Simulation summary

We ran r²SCAN+DMFT at 600 K with a fixed double counting, paramagnetic, with an assumed rate for phonons on MnFe₃Si₄ (manganese iron silicide) (#146) (double counting: fixed, bands: r2scan, kelvin: 600) (remark: with mostly assumed scattering) and found that its DMFT resistivity at 600 K is 332 uOhm cm and its Seebeck coefficient S at T = 600 K from dynamical mean-field theory is 43 μV/K. We ran r²SCAN+DMFT at 600 K with a fixed double counting, paramagnetic, with an assumed rate for phonons on Fe₂GeN₃ (#36) (double counting: fixed, bands: r2scan, kelvin: 600) and found that its DMFT resistivity at 600 K is 210 uOhm cm. When Ba₃PbNiCrRe₂O₁₂ (#160) (double counting: following, bands: r2scan, kelvin: 600) is calculated with r²SCAN+DMFT at 600 K, paramagnetic, with an assumed rate for phonons (remark: with mostly assumed scattering), the DMFT resistivity at 600 K is 339 uOhm cm and the Seebeck coefficient S at T = 600 K from dynamical mean-field theory is -28 μV/K. When Sc₃Fe intermetallic (#63) (double counting: fixed, bands: r2scan, kelvin: 600) is calculated with r²SCAN+DMFT at 600 K with a fixed double counting, paramagnetic, with an assumed rate for phonons (remark: with mostly assumed scattering), the DMFT resistivity at 600 K is 113 uOhm cm and the Seebeck coefficient S at T = 600 K from dynamical mean-field theory is 1 μV/K. We ran r²SCAN+DMFT at 600 K, paramagnetic, with an assumed rate for phonons on CoWN2 (P63/mmc) (double counting: following, bands: r2scan, kelvin: 600) and found that its DMFT resistivity at 600 K is 215 uOhm cm. We ran r²SCAN+DMFT at 600 K, paramagnetic, with an assumed rate for phonons on Mg2IrTcO6 (Pc) (double counting: following, bands: r2scan, kelvin: 600) (remark: with mostly assumed scattering) and found that its DMFT resistivity at 600 K is 309 uOhm cm and its Seebeck coefficient S at T = 600 K from dynamical mean-field theory is 26 μV/K. When LaCoN (lanthanum cobalt nitride) (#131) (double counting: following, bands: r2scan, kelvin: 600) is calculated with r²SCAN+DMFT at 600 K, paramagnetic, with an assumed rate for phonons (remark: with mostly assumed scattering), the DMFT resistivity at 600 K is 84 uOhm cm. When SnVO₂ (tin vanadium oxide) (#166) is calculated with r²SCAN+DMFT at 600 K, paramagnetic, with an assumed rate for phonons (remark: with mostly assumed scattering), the DMFT resistivity at 600 K is 22 uOhm cm. We ran r²SCAN+DMFT at 600 K with a fixed double counting, paramagnetic, with an assumed rate for phonons on Ta₉Fe₁₁Sb₁₀ (tantalum iron antimonide) (#115) (double counting: fixed, bands: r2scan, kelvin: 600) and found that its DMFT resistivity at 600 K is 2332 uOhm cm and its paramagnetic DMFT Seebeck coefficient at 600 K is -35 μV/K. When CoCu intermetallic (#164) (double counting: fixed, bands: r2scan, kelvin: 600) is calculated with r²SCAN+DMFT at 600 K with a fixed double counting, paramagnetic, with an assumed rate for phonons (remark: with mostly assumed scattering), the DMFT resistivity at 600 K is 33 uOhm cm and the Seebeck coefficient S at T = 600 K from dynamical mean-field theory is 0.0 μV/K. When Cu₃RuO₆ (copper ruthenium oxide) (#148) is calculated with r²SCAN+DMFT at 600 K, paramagnetic, with an assumed rate for phonons, the DMFT resistivity at 600 K is 326 uOhm cm and the Seebeck coefficient S at T = 600 K from dynamical mean-field theory is -23 μV/K. When TiTa₄Fe₆Sb₅ (titanium tantalum iron antimonide) (#82) (double counting: fixed, bands: r2scan, kelvin: 600) is calculated with r²SCAN+DMFT at 600 K with a fixed double counting, paramagnetic, with an assumed rate for phonons, the DMFT resistivity at 600 K is 3108 uOhm cm. When Ni₄O₅ (nickel oxide) (#87) (double counting: following, bands: r2scan, kelvin: 600) is calculated with r²SCAN+DMFT at 600 K, paramagnetic, with an assumed rate for phonons, the DMFT resistivity at 600 K is 233 uOhm cm. We ran r²SCAN+DMFT at 600 K with a fixed double counting, paramagnetic, with an assumed rate for phonons on TiVFe₄Si₂ (titanium vanadium iron silicide) (#166) (double counting: fixed, bands: r2scan, kelvin: 600) (remark: with mostly assumed scattering) and found that its DMFT resistivity at 600 K is 198 uOhm cm. We ran r²SCAN+DMFT at 600 K with a fixed double counting, paramagnetic, with an assumed rate for phonons on Mn3Cu2As3 (I4/mmm) (double counting: fixed, bands: r2scan, kelvin: 600) and found that its DMFT resistivity at 600 K is 221 uOhm cm and its paramagnetic DMFT Seebeck coefficient at 600 K is 4 μV/K. When TiRu₂O₆ (titanium ruthenium oxide) (#136) (double counting: following, bands: r2scan, kelvin: 600) is calculated with r²SCAN+DMFT at 600 K, paramagnetic, with an assumed rate for phonons, the DMFT resistivity at 600 K is 266 uOhm cm and the Seebeck coefficient S at T = 600 K from dynamical mean-field theory is 30 μV/K. When Mn₂GeN₃ (#36) (double counting: fixed, bands: r2scan, kelvin: 600) is calculated with r²SCAN+DMFT at 600 K with a fixed double counting, paramagnetic, with an assumed rate for phonons, the DMFT resistivity at 600 K is 401 uOhm cm and the paramagnetic DMFT Seebeck coefficient at 600 K is 18 μV/K.